Crystal; Symmetry; System; Method; Remark; Largest lasting moment of a d shell in the paramagnet [μB]; Largest instantaneous moment of a d shell [μB]
MnCu3; Pm-3m; -; PBEsol+DMFT; not the ground state; 3.644; 3.751
Cl6 In2 Rb1 Ti1; R3, No. 146; ε_biax = +1.5% in the (0001) plane; PBEsol+DMFT; -; 0.990; 1.386